| compound | symmetry | case | expt. | theory | remark | result |
|---|---|---|---|---|---|---|
| Sb2AsS2 | C2/m | Pb substituting for As, 1 in 6 | - | rVV10 | - | density of states within about 0.4 eV of the Fermi level 0.223 states/eV per atom |
| trigonal Cd3STe2 | P3m1, trigonal | neutral Cd vacancy (V_Cd) (site 5 of 6), 48-site supercell | - | r2SCAN | - | mean outward shift of the defect site's first shell of neighbours -0.228 Å; largest shift of a host atom 0.265 Å |
| orthorhombic Cd2SiO4 (cadmium orthosilicate) | Fddd, orthorhombic | (001) surface, 5.9 Å thick layer | - | HSE06 | - | surface energy 0.81 J/m² |
| tetragonal Ti3Ge | I4/mmm, tetragonal | substitutional Bi on the Ge site (Bi_Ge), substitution level 1/9 | - | HSE06 | - | substitution energy 1.44 eV |
| Ga2S2Te | I41md | As substituting for Te, 1 in 6 | - | r2SCAN+rVV10 | - | calculated widest gap near the Fermi level 1.191 eV; calculated gap between filled and empty levels 0.857 eV |
| tetragonal La2Ni2Ga | P4/mbm, tetragonal | (100) surface, 7.2 Å thick layer | - | HSE06 | doubtful: it includes the strain energy of another functional's geometry | surface energy 1.11 J/m² |
| GaSF | - | substitutional I on the S site (I_S) in a sheet, substitution level 1/12 | - | HSE06 | doubtful | net spin moment of the cell 1 μB |
| tetragonal CaSc2In3 | P4/mmm, tetragonal | (110) surface, 10.1 Å thick layer | - | HSE06 | doubtful: it includes the strain energy of another functional's geometry | surface energy 0.80 J/m² |
| rhombohedral Be2Zn3Se5 | R3m, rhombohedral | neutral Se vacancy (V_Se) (site 3 of 5), 40-site supercell | - | r2SCAN+D4 | - | calculated widest gap near the Fermi level 1.426 eV; calculated gap between filled and empty levels 1.426 eV |
| BiSAt | P21/m | neutral S vacancy, 24-atom cell | - | DD-PBE0 | - | calculated widest gap near the Fermi level 1.366 eV; calculated gap between filled and empty levels 1.366 eV |
| tetragonal YZn2Al2 | I4/mmm, tetragonal | - | - | GAM | - | formation energy -0.13 eV per atom |
| rhombohedral MgPt3Ga3 | R-3, rhombohedral | - | - | HISS | - | density of states within about 0.4 eV of the Fermi level 0.205 states/eV per atom |
| thortveitite-type indium digermanate | - | - | band gap = 4.43 eV | optB88-vdW | - | calculated widest gap near the Fermi level 2.108 eV; calculated gap between filled and empty levels 2.108 eV |
| BaCuCrTe3 | P21/m | (010) surface, 10.5 Å film | - | MS1 | doubtful: it includes the strain energy of another functional's geometry | surface energy 0.51 J/m² |
| orthorhombic HfNb2VO8 | Cmmm, orthorhombic | - | - | r2SCAN+rVV10 | - | density of states within about 0.4 eV of the Fermi level 0.180 states/eV per atom; spin polarisation near the Fermi level 88.83 %; largest spin moment on one atom 1.667 μB |
| monoclinic Sc6AlN7 | C2/m, monoclinic | (001) surface, 13.8 Å thick layer | - | HSE06 | - | mean distance to the nearest neighbour 2.097 Å; distance between the film's outermost nuclei 12.70 Å; shortest distance between two atoms 2.001 Å |